r²SCAN on r²SCAN+rVV10 geometries gives a surface W atom (bonded to 10 W, and to 2 O and Mo of the adsorbate; 0.1 Å above the adsorbate-free surface's top heavy atom) beside intact adsorbed MoO2Cl2 on bare W(110) surface (surface concentration Γ = 0.88 nm⁻²) (remark: partly dissociated, with a bond stretched by over 18%; at best metastable, as a reacted form is lower) a Bader atomic charge q(W) in the electronic ground state of 0.55 e and a QTAIM charge of W in the presence of the core hole, including the hole's charge of 0.00 e.